First-principles data

Calculations on SrCaCdI6 (P312) with PET-OMat-S+D3(BJ) (machine-learned potential) yield a shear modulus (Hill average) of 6.58 GPa, a Young's modulus (Hill average) of 16.99 GPa, a highest zone-centre vibration of the computed cell of 179.8 cm⁻¹, an energy of mixing from Ca2CdI6 and Sr2CdI6 in the P-31m structure of 1.734 meV/atom and a Poisson's ratio (Hill average) of 0.291.
With PBEsol+D3, we obtain for Rb2SrO2 (P-3m1) (remark: doubtful: it relaxed to a cell whose proportions differ from the given one's by over 8%) a shear modulus (Hill average) of 15.53 GPa, a Young's modulus (Hill average) of 38.70 GPa, an elastic constant C11 of 73.22 GPa, an elastic constant C12 of 18.44 GPa and an elastic constant C13 of 13.65 GPa.
With PET-MAD-S 1.6 (machine-learned potential), we obtain for MgAgAs (P4/nmm) a shear modulus (Hill average) of 28.63 GPa, a Young's modulus (Hill average) of 75.77 GPa, an elastic constant C11 of 121.3 GPa, an elastic constant C12 of 36.90 GPa, an elastic constant C13 of 55.34 GPa and an elastic constant C33 of 105.2 GPa.
With PET-OMat-S (machine-learned potential), we obtain for WSi5C6 (C222) a shear modulus (Hill average) of 121.3 GPa, a Young's modulus (Hill average) of 302.5 GPa, a Poisson's ratio (Hill average) of 0.247, a longitudinal speed of sound in a polycrystal of 8.515 km/s, a transverse speed of sound in a polycrystal of 4.933 km/s and an elastic Debye temperature of 732.8 K.
With EAM (force field), we obtain for Mg2PtCu (Fm-3m) a shear modulus (Hill average) of 20.82 GPa, a Young's modulus (Hill average) of 58.66 GPa and a Poisson's ratio (Hill average) of 0.409.
With MACE-MPA-0 (machine-learned potential), we obtain for Au3AgZn2 (P4/mmm) a shear modulus (Hill average) of 16.23 GPa, a Young's modulus (Hill average) of 46.35 GPa, an elastic constant C11 of 110.9 GPa, an elastic constant C12 of 103.2 GPa, an elastic constant C13 of 105.0 GPa and an elastic constant C33 of 110.0 GPa.
With SevenNet-0+D3(BJ) (machine-learned potential), we obtain for RbK4AgSb2 (R-3m) a shear modulus (Hill average) of 7.41 GPa, a Young's modulus (Hill average) of 19.35 GPa, an elastic constant C11 of 28.78 GPa, an elastic constant C12 of 12.26 GPa, an elastic constant C13 of 9.03 GPa and an elastic constant C33 of 30.60 GPa.
With MACE-MPA-0 (machine-learned potential), we obtain for Cu5Al (Cmmm) a shear modulus (Hill average) of 45.88 GPa, a Young's modulus (Hill average) of 122.9 GPa, a Poisson's ratio (Hill average) of 0.340, a longitudinal speed of sound in a polycrystal of 4.932 km/s, a transverse speed of sound in a polycrystal of 2.431 km/s and an elastic Debye temperature of 352.1 K.
With PET-MAD-S 1.6 (machine-learned potential), we obtain for SrInF6 (Fm-3m) a shear modulus (Hill average) of 15.06 GPa, a Young's modulus (Hill average) of 40.69 GPa, an elastic constant C11 of 114.3 GPa, an elastic constant C12 of 10.93 GPa, an elastic constant C44 of 4.34 GPa and a Poisson's ratio (Hill average) of 0.351.
Calculations on ordered MgS0.2Te0.8 (I-4m2) with PET-OMAD-S (machine-learned potential) yield a shear modulus (Hill average) of 12.25 GPa, a Young's modulus (Hill average) of 33.18 GPa, an elastic constant C11 of 58.96 GPa, an elastic constant C12 of 24.83 GPa, an elastic constant C13 of 32.74 GPa and an elastic constant C33 of 43.61 GPa.
With SevenNet-l3i5+D3(BJ) (machine-learned potential), we obtain for KRbIn2As2O (Cm) a shear modulus (Hill average) of 12.00 GPa, a Young's modulus (Hill average) of 30.75 GPa, a highest zone-centre vibration of the computed cell of 520.9 cm⁻¹, an energy of mixing from Rb2In2As2O and K2In2As2O in the C2/m structure of -0.784 meV/atom, a Poisson's ratio (Hill average) of 0.282 and a longitudinal speed of sound in a polycrystal of 2.906 km/s.
Calculations on Zr6ZnAg (Pm-3) with MACE-MPA-0 (machine-learned potential) yield a shear modulus (Hill average) of 38.06 GPa, a Young's modulus (Hill average) of 100.4 GPa, an elastic constant C11 of 157.6 GPa, an elastic constant C12 of 59.63 GPa, an elastic constant C44 of 32.13 GPa and a Poisson's ratio (Hill average) of 0.319.